Simulation summary

Hf3S2Se2Te2, neutral vacant Hf site (next to 1 S, 3 Se and 2 Te) in a sheet, 27-atom cell by GGA-PBE -> electronic DOS in a window of about ±0.4 eV centered on the Fermi energy 0.259 states/eV per atom
SrRuO3 [Cmcm] by rSCAN -> electronic DOS in a window of about ±0.4 eV centered on the Fermi energy 0.576 states/eV per atom
CV2 [P-3m1], under +2.25% of biaxial strain in the (0001) plane by r²SCAN -> electronic DOS in a window of about ±0.4 eV centered on the Fermi energy 0.584 states/eV per atom
Ti3C2F [P-4m2], C-site As, 1 in 8 by r²SCAN -> electronic DOS in a window of about ±0.4 eV centered on the Fermi energy 0.607 states/eV per atom
Hf3Zr2S5Te5 [P3m1] by r2SCAN+D3(BJ) (remark: doubtful) -> electronic DOS in a window of about ±0.4 eV centered on the Fermi energy 0.166 states/eV per atom
MnP-type WP, neutral vacant W site, 32-atom cell by r²SCAN -> electronic DOS in a window of about ±0.4 eV centered on the Fermi energy 0.436 states/eV per atom
MoCu2Rh [P-6m2] by DFT-LDA -> electronic DOS in a window of about ±0.4 eV centered on the Fermi energy 0.837 states/eV per atom
Al5Cu4Ni [C2/m] by GGA-PBEsol -> electronic DOS in a window of about ±0.4 eV centered on the Fermi energy 0.245 states/eV per atom, ΔE_mix vs. C2/m AlCu and C2/m AlNi -6.814 meV/atom
W5MoN6 [Pmm2], neutral vacant W site (site 3 of 3), 24-atom cell by GGA-PBE (remark: doubtful: the average over energy may be far from the value at the Fermi level itself, and can even change the other way) -> electronic DOS in a window of about ±0.4 eV centered on the Fermi energy 0.460 states/eV per atom
HgBa2CuO4 [P4/mmm] by GGA-PBEsol -> electronic DOS in a window of about ±0.4 eV centered on the Fermi energy 0.117 states/eV per atom
Ta3CN2 [Cm], N-site P (site 1 of 2), 1 in 12 by r²SCAN -> electronic DOS in a window of about ±0.4 eV centered on the Fermi energy 0.415 states/eV per atom
WHfTiVO8 [P2] by GGA-PBEsol -> electronic DOS in a window of about ±0.4 eV centered on the Fermi energy 0.521 states/eV per atom, spin polarisation of the electronic states near the Fermi level 61.47 %, largest local magnetic moment (spin contribution) 1.836 Bohr magnetons
La2AgCuSi2 [P-6m2], Ag-site Pb, 1 in 4 by PBE+D3 -> electronic DOS in a window of about ±0.4 eV centered on the Fermi energy 0.612 states/eV per atom
Zr2Ti3N5 [R-3m], Ta substituting for Zr, 1 in 8 by r²SCAN -> electronic DOS in a window of about ±0.4 eV centered on the Fermi energy 0.377 states/eV per atom
Zr4CN3 [Pm-3m] by GGA-PBE -> electronic DOS in a window of about ±0.4 eV centered on the Fermi energy 0.286 states/eV per atom
Mn9Cu3C2N [P-3m1] by GGA-PBEsol -> electronic DOS in a window of about ±0.4 eV centered on the Fermi energy 0.954 states/eV per atom, spin polarisation of the electronic states near the Fermi level -8.27 %, largest local magnetic moment (spin contribution) 1.859 Bohr magnetons, ΔE_mix vs. Pm-3m Mn3CuN and Pm-3m Mn3CuC -4.856 meV/atom